Within PBEsol, a (11-20) thin film of TiRhGe (thickness: approx. 9 Å, indexing: ordered cell) is found to have an a of 5.351 Å, a b-axis lattice constant of 7.466 Å, an avg. NN distance rNN of 2.528 Å and a distance between the outermost atomic planes of 6.817 Å. Within HSE06, the (10-10) surface of MgYAl in P63/mmc (4.4 Å film) (remark: doubtful: it includes the strain energy of another functional's geometry) is found to have a surface formation energy of 1.41 J/m2. orthorhombic La2Ni3AlGe4 in C222 was studied in v2-sregTM, where its average DOS within approximately ±0.4 eV of the Fermi level equals 0.428 states/eV per atom. Within PBEsol, phosphorus replacing nitrogen (P_N) (site 1 of 3) in orthorhombic Mg2TiSiN4 in Pmn21 (on 1 of 16 sublattice sites) is found to have a ΔE_sub of 3.30 eV. Neutral iridium on the aluminum site (Ir_Al) (4-fold site) in trigonal IrAl6Si2 in P31m (27-atom simulation cell, with respect to the elemental phases) was studied in PET-OMat-S (machine-learned potential), where its formation energy equals -0.97 eV. A neutral interstitial copper atom (Cu_i) in orthorhombic Zn7Se6Te in Imm2 (28-atom simulation cell, with respect to the elemental phases) was studied in TM (remark: doubtful: it includes the strain energy of another functional's geometry), where its formation energy equals 2.32 eV. Within LDA, neutral phosphorus on the bismuth site (P_Bi) in hexagonal Ti2PBi in P63/mmc (32-atom simulation cell, with respect to the elemental phases) (remark: doubtful: it includes the strain energy of another functional's geometry) is found to have a formation energy of -0.51 eV. rhombohedral Y3VO6 in R-3 was studied in HSE06 (remark: doubtful), where its theoretical largest gap near EF equals 3.011 eV.